| crystal | symmetry | case | functional | result |
|---|---|---|---|---|
| Bi₃La₄Te | Cmmm, orthorhombic | - | r²SCAN+rVV10 | K0 55 GPa |
| AcYO₃ | Pnma, orthorhombic | - | DFT-HSE06 | E_f -3.57 eV/atom |
| AlGaNi₈ | R3̄m, rhombohedral | - | DFT-r2SCAN | energy gain of the FM state over the most stable alternative spin configuration 5 meV per magnetic atom |
| Sn₉Ni₈K₁₄O₃₂ | P1, triclinic | - | r²SCAN+U | E_f -1.68 eV/atom |
| TiRa₄O₆ | Amm2, orthorhombic | - | DFT-r2SCAN | E_f -2.89 eV/atom |
| alpha-NiK₃O₂ | - | - | DFT-r2SCAN | K0 27 GPa |
| TaIrBa₂O₆ | Fm3̄m, cubic | - | DFT-PBEsol | E_f -2.50 eV/atom |
| SnCdAg₂SeS₃ | Cm, monoclinic | hydrogen interstitial | the study of a defect (r²SCAN+rVV10, against HSE06's band edges) | defect formation energy at mid-gap under the most favorable growth conditions 1.02 eV |